Calculated properties

Within r2SCAN, trigonal ScYCa4N4 (P3m1, no. 156) is found to have a heat of formation of -1.3 eV/atom.
Within r2SCAN, tetragonal Ir3HfH (P4mm, no. 99) is found to have a heat of formation of -0.6 eV/atom.
CuTe2 (Pnma) was studied in PBEsol, where its heat of formation equals 0.0 eV/atom.
monoclinic Ir2HfB2 (Cc, no. 9) was studied in r2SCAN, where its heat of formation equals -0.8 eV/atom.